GeSi15 (Amm2), indium-for-silicon substitution (In_Si) (site 4 of 8), 1 in 30 by PBE (remark: doubtful) => total magnetic moment per cell 0.000 μ_B, max. atomic spin moment ms 0.000 μ_B
ThAu2Al2 intermetallic (Cmme) by r2SCAN+D3(BJ) => density of states within about 0.4 eV of the Fermi energy 0.371 states/eV per atom
magnesium zinc scandium sulfide (MgZnSc4S8) (F-43m) by PBEsol => E_form -1.7 eV/atom
NiPtMn2 intermetallic (I4/mmm) by PBEsol (remark: not the ground state) => net magnetization 2.2 μB/atom